Calculated properties

monoclinic InGa₅P₄As₂ (Cm), neutral gallium vacancy (site 3 of 5), 36-atom host supercell, chemical potentials taken from the elemental phases
functional: LDA
remark: doubtful: it includes the strain energy of another functional's geometry
formation energy: 3.78 eV

AcCN2F (P21/m), (010) surface, 8.2 Å film
functional: HISS
calculated band gap: 4.81 eV

MgZn4Se4Te (Imm2)
functional: r²SCAN+D4
mean electron effective mass: 0.14 m_e

orthorhombic La₃IrAu (Cmcm)
functional: vdW-DF-cx
density of states within about 0.2 eV of the Fermi level: 0.874 states/eV per atom